Computed values

compound, case, theory, remark, log10 of the uptake rate on Mo(110) over that on hydroxylated Si3N4 (150 °C)
clean Mo(110) vs. β-Si3N4(0001) bearing 6.0 OH/nm² and 6.0 NH/nm², "initial uptake of Mo(C6H6)2 with no inhibitor, precursor pressure of 10 Pa", transition-state theory on r2SCAN+rVV10 (no better than guessing on published processes), "this method missed its lab check on sticking probabilities; first steps on ideal surfaces, not a film's selectivity; the slab has a lower form; this approach missed its lab check on selectivity; uptake on Mo(110) may be too high; uptake on hydroxylated Si3N4 may be too low", 16.1